DFT results

amorphous InGaZnO4 (a-InGaZnO4), Ga atom (bonded to 4 O; 3.41 Å from the defect) at interstitial H (charge -1; as H on metal; nearest metals In at 1.9 Å, Ga at 2.0 Å, Zn at 2.6 Å, Ga at 3.1 Å and Zn at 3.4 Å) by LAK on r2SCAN geometries (remark: such values missed their lab check; a learned potential made the glass; usually not the lowest form at this charge; the sign means little, as η is near 1) => C_Q (e²qQ/h) of ⁷¹Ga -15.7 MHz
amorphous Ga2O3 (a-Ga2O3), Ga atom (bonded to 5 O at 1.81 to 2.28 Å), pristine structure from quench run 3 by r²SCAN (remark: such values missed their lab check; a learned potential made the glass) => C_Q (e²qQ/h) of ⁷¹Ga -27.8 MHz, electric-field-gradient (EFG) asymmetry η 0.70
a-InGaO (In:Ga = 2:1), Ga atom (bonded to 4 O; to 5 O without the defect; 2.36 Å from the defect) at an O vacancy (charge +2; the missing O was bonded to 1 In and 2 Ga; nearest metals Ga at 2.3 Å, Ga at 2.4 Å, In at 2.4 Å, Ga at 3.1 Å and Ga at 3.1 Å) by HSE06 on r2SCAN geometries (remark: such values missed their lab check; a learned potential made the glass; the structure isn't a minimum in HSE06; includes a lasting rearrangement of the glass) => C_Q (e²qQ/h) of ⁷¹Ga 44.0 MHz
In-Ga-Zn oxide (amorphous, 1:2:1 metal atomic ratio), Ga atom (bonded to 4 O; to 5 O without the defect; 2.07 Å from the defect) at an O vacancy holding two H (charge +2; as one H on metal and a hydroxyl; the missing O was bonded to 2 In, 1 Ga and 1 Zn; nearest metals Zn at 2.0 Å, Ga at 2.1 Å, In at 2.5 Å, In at 2.9 Å and Ga at 3.2 Å) by HSE06 on r2SCAN geometries (remark: such values missed their lab check; a learned potential made the glass) => C_Q (e²qQ/h) of ⁷¹Ga 14.1 MHz